Calculated properties

Boltzmann equation in PET-MAD, on a structure that the potential relaxed and DFT didn't run on BiNb3SbTe5 (Fmm2), temperature: 300 finished: coherence fraction κC/κL at 300 K (MLIP, BTE) = 2.14 %, fraction of the scattering of heat-carrying phonons arising from four-phonon (4ph) processes at 300 K in a Boltzmann transport calculation with a machine learning interatomic potential (MLIP) = 1.8 %, mean free path above which phonons carry half of the heat at 300 K (Boltzmann transport, machine-learned potential) = 127.8 nm, BTE-calculated a-axis lattice thermal conductivity κL at T = 300 K using a machine learning potential (MLP) = 6.25 W/(m·K), MLIP-based phonon thermal conductivity in the b direction at 300 K from Boltzmann transport theory = 6.67 W/(m·K), c-axis phonon thermal conductivity κph at T = 300 K (Boltzmann transport equation, MLFF) = 6.88 W/(m·K)